compound, functional, remark, result
LaCrO3(001) contacted by Ir(110), r2SCAN+rVV10 with HSE06 band edges, this method failed a lab check: a barrier's change between two metals on one substrate, n-SBH 2.43 eV; p-SBH 1.97 eV
Rh(001) bonded to zinc blende-structured BN(110), r2SCAN+rVV10 with HSE06 band edges, -, n-SBH 3.29 eV
MoO3(100) contacted by PdCoO2(01-12), r2SCAN+rVV10 with HSE06 band edges, this method failed a lab check: a barrier's change between two metals on one substrate, n-SBH 0.26 eV; p-SBH 2.94 eV
amorphous Hf0.9Nb0.1O2.05/GaN interface, dielectric-dependent PBE0, a learned potential made the glass, theoretical insulator band gap 5.883 eV